Calculations on IrRhZnAl in P-43m with PET-OMAD-S (machine-learned potential) yield an isotropic aggregate V_S of 2.869 km s⁻¹ and a Debye temperature from elastic wave velocities of 403.2 K.

Calculations on Ag3TlTiS4 in P-43m with WC yield an orientationally averaged effective hole mass (harmonic average) of 0.724 m₀.

Calculations on GeZrTi2O8 in P422 with r2SCAN meta-GGA yield a volume per atom of 10 Å³ per atom.

With SevenNet-l3i5 (machine-learned potential), we obtain for Y6ScGaN8 in P2/m a lowest Γ-point phonon frequency excluding acoustic modes (imaginary reported as negative) of 23.99 cm⁻¹.

With GGA-PBEsol, we obtain for 36H-carborundum (+2.25% [0001]/[11-20] shear strain) a strain energy of 2.599 meV atom⁻¹ and a shear stress τ of 3.579 GPa.

With HSEsol, we obtain for In2CuTiS4 in Amm2 (keeping the In2CuMnS4 lattice) a maximum local spin moment of 0.862 Bohr magnetons.

With GGA-PBEsol, we obtain for MgCoFe2B in P4/mmm (remark: doubtful: the cell is unstable against strain in DFT) a bulk modulus K of 176 GPa.

Calculations on Y2Sc2O in P4/mmm (at 6 GPa) with r2SCAN meta-GGA yield an electronic density of states near the Fermi level (within about 0.2 eV) of 0.965 states/eV per atom.